r²SCAN predicts that Li$_2$S$_3$Th (C2/m) has a volume of 21 Å³/atom.